Task: estimate the LAK on r²SCAN geometries result for an O atom (neighbours Zn at 1.95 Å (which has 3 O), Zn at 1.95 Å (4 O), Zn at 2.09 Å (5 O), In at 2.10 Å (5 O); 2.7 Å from the defect) at an O vacancy holding two H (charge 0; as two H on metals; the missing O was bonded to 1 In, 1 Ga and 1 Zn; nearest metals Zn at 2.1 Å, In at 2.1 Å, Zn at 2.7 Å, Ga at 3.0 Å and Ga at 3.1 Å) in amorphous InGaZnO4 (cooled at 3 K/ps) (remark: such values missed their lab check; a learned potential made the glass).
Answer: ¹⁷O C_Q -2.03 MHz and electric field gradient asymmetry parameter 0.72